First-principles data

Hg4BeSe5 (space group I-4), temperature: 600, phases: crystal | r2SCAN+rVV10 | AIMD crystal volume at 600 K: 26.27 Å³/atom